DFT results

According to ωB97M-V with measured sublimation enthalpies, the reaction Rh(acac)(CO)2(g) + 3 O2(g) → Rh(s) + 3 CO2(g) + 4 CO(g) + 7/2 H2(g) (acac: acetylacetonate) (remark: this method missed its lab check) has a reaction enthalpy at 298 K of -10.05 eV.

According to CCSD(T) with measured sublimation enthalpies and rev-vdW-DF2's formation energy of the solid, the reaction Mo(CO)6(g) + 2/3 Si3H8(g) → MoSi2(s) + 6 CO(g) + 8/3 H2(g) has a reaction enthalpy at 298 K of 0.41 eV.

According to CCSD(T) with measured sublimation enthalpies and rev-vdW-DF2's formation energy of the solid, the reaction Ti(CH3)2Cp2(g) + Si2H6(g) → TiSi2(s) + 2 CpH(g) + C2H4(g) + 3 H2(g) has a reaction enthalpy at 298 K of 0.49 eV.

According to ωB97M-V with measured sublimation enthalpies, the reaction Cu(P(CH3)3)Cp(g) → Cu(s) + P(CH3)3(g) + 5/2 C2H2(g) (remark: this method missed its lab check) has a reaction enthalpy at 298 K of 4.51 eV.

At the ωB97M-V with measured sublimation enthalpies and rev-vdW-DF2's formation energy of the solid level, the reaction Co(EtCp)2(g) + 2 SiH4(g) → CoSi2(s) + 2 cyclo[C(CHCH3)CHCHCHCH](g) + 5 H2(g) (remark: this method missed its lab check) shows a reaction enthalpy at 298 K of -0.10 eV.

According to CCSD(T) with measured sublimation enthalpies, the reaction Ru(cod)(CO)3(g) + 10 H2(g) → Ru(s) + 3 CO(g) + 8 CH4(g) (cod: 1,5-cyclooctadiene) has a reaction enthalpy at 298 K of -5.80 eV.

At the ωB97M(2) with measured sublimation enthalpies and rev-vdW-DF2's formation energy of the solid level, the reaction 3 Mo(CO)6(g) + 2 SiHCl3(g) → Mo3Si(s) + SiCl4(g) + 18 CO(g) + 2 HCl(g) (remark: the same calculation in ωB97M-V missed its lab check) shows a reaction enthalpy at 298 K of 9.34 eV.

At the ωB97M-V with measured sublimation enthalpies and rev-vdW-DF2's formation energy of the solid level, the reaction 3 Rh(Me-amd)(CO)2(g) + 8 SiH3Cl(g) → Rh3Si4(s) + 3 CH3NCCH2(g) + 4 SiCl2(g) + 3 HCN(g) + 6 CO(g) + 33/2 H2(g) (Me-amd: N,N'-dimethylacetamidinate) (remark: this method missed its lab check) shows a reaction enthalpy at 298 K of 9.05 eV.

At the ωB97M-V with measured sublimation enthalpies level, the reaction MoOF4(g) + 3 HCOOH(g) → Mo(s) + 3 CO2(g) + H2O(g) + 4 HF(g) (remark: this method missed its lab check) shows a reaction enthalpy at 298 K of -0.68 eV.

According to ωB97M-V with measured sublimation enthalpies and rev-vdW-DF2's formation energy of the solid, the reaction Ni(iPr-amd)2(g) + 2 SiH4(g) → NiSi2(s) + 2 CH3CH(CH3)NCHCH3(g) + 2/3 CH3CHCH2(g) + 2 CH3CN(g) + 5 H2(g) (iPr-amd: N,N'-diisopropylacetamidinate) (remark: this method missed its lab check) has a reaction enthalpy at 298 K of 0.68 eV.

At the ωB97M(2) with measured sublimation enthalpies level, the reaction Ir(EtCp)(chd)(g) + 35/2 H2(g) → Ir(s) + 13 CH4(g) (chd: 1,3-cyclohexadiene) (remark: the same calculation in ωB97M-V missed its lab check) shows a reaction enthalpy at 298 K of -11.86 eV.

According to ωB97M-V with measured sublimation enthalpies and rev-vdW-DF2's formation energy of the solid, the reaction 3 Ir(acac)3(g) + 5/2 Si2H6(g) → Ir3Si5(s) + 9/2 CH3CHCH2(g) + 9 CH2CO(g) + 9/2 C2H4(g) + 9/2 CO2(g) + 15/2 H2(g) (acac: acetylacetonate) (remark: this method missed its lab check) has a reaction enthalpy at 298 K of 7.52 eV.